First-principles data

Li2SnSe3 [Cc, #9], CB electrons | HSE06 with spin–orbit coupling | highest power factor over relaxation time (300 K) 5.7 ×10¹⁰ W/(m K² s) | highest power factor over relaxation time (600 K) 15 ×10¹⁰ W/(m K² s) | highest power factor over relaxation time (900 K) 24 ×10¹⁰ W/(m K² s)
zinc hexafluorotitanate (ZnTiF6) [R-3, #148], hole transport | HSE06 with spin–orbit coupling | Seebeck coefficient at 600 K (doping 1e+18 per cm³) 848 μV/K | Seebeck coefficient at 600 K (doping 1e+19 per cm³) 650 μV/K | Seebeck coefficient at 600 K (doping 1e+20 per cm³) 452 μV/K | Seebeck coefficient at 600 K (doping 1e+21 per cm³) 256 μV/K
Ni3Ga7 [Im-3m] | r2SCAN with spin–orbit coupling (remark: The undoped crystal's own electrons and holes change the coefficient by 10 μV/K or more up to 10²¹ per cm³ at 300 K, up to 10²¹ at 600 K and up to 10²¹ at 900 K, and the second set's often at heavier doping and lower temperature too. Those values, of which some even have their sign reversed, hang on the overlap, and on giving electrons and holes the same relaxation time. HSE06 gives these bands no gap) | undoped Seebeck coefficient (300 K) -4 μV/K | undoped Seebeck coefficient (600 K) -7 μV/K | undoped Seebeck coefficient (900 K) -10 μV/K
cesium tetrabromocuprate (Cs2CuBr4) [Pnma, #62] | r2SCAN+rVV10 and HSE06 | highest polar longitudinal frequency 251 cm-1